Simulation summary

PBEsol+DMFT gives Pd2CuSn in Fm-3m a largest lasting moment of a d shell in the paramagnet of 0.000 μB, a largest instantaneous moment of a d shell of 0.657 μB and a mass enhancement of the quasiparticles of 1.013.

PBEsol+DMFT predicts that orthorhombic VO2 (vanadium(IV) oxide) in Cmcm has a largest lasting moment of a d shell in the paramagnet of 1.911 μB and a largest instantaneous moment of a d shell of 2.152 μB.

PBEsol+DMFT predicts that monoclinic NiFe2Rh6Ti3 in C2/m has a largest lasting moment of a d shell in the paramagnet of 2.089 μB and a largest instantaneous moment of a d shell of 2.500 μB.

PBEsol+DMFT predicts that cubic Zn4RuY in F-43m has a largest lasting moment of a d shell in the paramagnet of 0.193 μB, a largest instantaneous moment of a d shell of 1.450 μB and a mass enhancement of the quasiparticles of 1.151.

PBEsol+DMFT predicts that MnAu4CuGa2 in P4/mmm (remark: not the ground state) has a largest lasting moment of a d shell in the paramagnet of 3.736 μB and a largest instantaneous moment of a d shell of 3.843 μB.

PBEsol+DMFT gives orthorhombic Pd2Ni2Pt4Zn in Imm2 (in the unit cell of MgPt4Ni2Pd2) a largest lasting moment of a d shell in the paramagnet of 0.452 μB, a largest instantaneous moment of a d shell of 1.051 μB and a mass enhancement of the quasiparticles of 1.587.

PBEsol+DMFT gives GeCu2O4 in C2/c (-1% biaxial strain in the (110) plane) a largest lasting moment of a d shell in the paramagnet of 0.858 μB and a largest instantaneous moment of a d shell of 0.940 μB.

PBEsol+DMFT gives vanadium aluminium carbide MAX phase ((10-10) biaxial strain, ε = +0.75%) a largest lasting moment of a d shell in the paramagnet of 0.154 μB, a largest instantaneous moment of a d shell of 1.792 μB and a mass enhancement of the quasiparticles of 1.222.

PBEsol+DMFT predicts that monoclinic Ni5CoFe6 in P2/m (at 9 gigapascals) has a largest lasting moment of a d shell in the paramagnet of 1.870 μB and a largest instantaneous moment of a d shell of 2.389 μB.

PBEsol+DMFT predicts that monoclinic Ni2Ag2W in C2/m has a largest lasting moment of a d shell in the paramagnet of 0.031 μB, a largest instantaneous moment of a d shell of 1.030 μB and a mass enhancement of the quasiparticles of 1.149.

PBEsol+DMFT predicts that Ni2Te3 in R-3m (at 4.5 GPa) has a largest lasting moment of a d shell in the paramagnet of 0.030 μB and a largest instantaneous moment of a d shell of 0.892 μB.

PBEsol+DMFT gives monoclinic TlMoOCl4 in C2 a largest lasting moment of a d shell in the paramagnet of 0.895 μB and a largest instantaneous moment of a d shell of 1.715 μB.